When *Al(C2H5)2(CH3) → *Al(C2H5)(CH3) + *C2H5 on the Al-terminated (110) facet of Al3Ta is calculated with harmonic transition-state theory on r²SCAN+rVV10//rev-vdW-DF2 (remark: the same calculation in rev-vdW-DF2 missed its lab check on barriers), the log10(k_f/s⁻¹) at 200 °C is 10.0, the log10(k_f/s⁻¹) at 300 °C is 10.6, the log10(k_f/s⁻¹) at 400 °C is 10.9, the log10 of the site-normalized backward rate constant in s⁻¹ at unit coverages, 300 °C is 11.1 and the log₁₀ of the surface reaction probability per collision from the gas phase at 300 °C is 0.0. We ran r²SCAN+rVV10 on magnesium-substituted zincblende Al0.67Sc0.33N with a cation-site dopant fraction of 18.8% balanced by vacancies at 6.25% of the nitrogen positions (cell and ions relaxed to zero stress, single Al23Sc16Mg9N45 SQS cell) and found that its effective coordination number of Al is 3.7, its mean bond distance of Al to its bonded neighbours is 1.895 Å, its effective coordination number of Sc is 3.9, its mean bond distance of Sc to its bonded neighbours is 2.076 Å, its effective coordination number of Mg is 3.3 and its mean bond distance of Mg to its bonded neighbours is 2.036 Å. When interstitial C at the asymmetric 52.2° grain boundary (3 -4 0)/(2 -11 10) (Σ75) in fcc Rh (site ranked 100 of 141 from the most stable by a learned potential, 0.92 solute atoms per nm²) is calculated with RPBE (remark: not checked against measurements; it moved off that site as it relaxed), the energy change on moving the solute from its most stable site in bulk Rh to this site (negative if bound) is -0.38 eV. When structurally amorphous Ta48Si12N40 (from a melt-quench simulation) is calculated with PBEsol (remark: a learned potential made the glass), the typical nearest-neighbour Si–Si separation is 2.62 Å, the typical nearest-neighbor distance d_NN from Si sites to N atoms is 2.96 Å, the typical nearest-neighbor distance d_NN from Si sites to Ta atoms is 2.57 Å, the typical nearest-neighbour N–N separation is 2.64 Å, the typical nearest-neighbor distance d_NN from N sites to Ta atoms is 2.05 Å and the typical nearest-neighbour Ta–Ta separation is 2.87 Å. When the gas-phase ion-pair formation e⁻ + IrCp(PH3) → IrCp⁻ + PH3⁺ + e⁻ is calculated with r²SCAN-D4//ωB97X-D3(BJ) (remark: not checked against measurements), the thermochemical reaction threshold ΔE(0 K) is 10.99 eV. We ran PBEsol on cubic carbon (C) (space group Fd-3m) (under (111)[-1-12] shear, all other stress components relaxed) (remark: not checked against measurements; the crystal gives way abruptly) and found that its shear strain (engineering) at peak stress is 28 %. When SiHF* → SiH* + F* on the Si-terminated Mo3Si(110) surface is calculated with optB88-vdW//rev-vdW-DF2 (remark: the same calculation in rev-vdW-DF2 missed its lab check), the activation barrier relative to the adsorbed reactant is 0.66 eV. We ran PBE0-D3(BJ) on gaseous ZrCl3(OPh) and found that its total dipole moment is 2.82 D, its E(HOMO) is -7.25 eV, its calculated HOMO–LUMO gap is 5.16 eV, its ZPE correction to the electronic energy is 258.6 kJ mol⁻¹, its S°_298 is 491 J/(mol K) and its wavenumber of the strongest IR-active mode in the harmonic approximation is 1307 cm^-1.